- TiAgInSn (Pmmm, No. 47), with the lattice vectors of ZrAgInSn: WC density of states within about 0.2 eV of the Fermi level 0.572 states/eV per atom, mean Fermi velocity 4.153 10⁵ m/s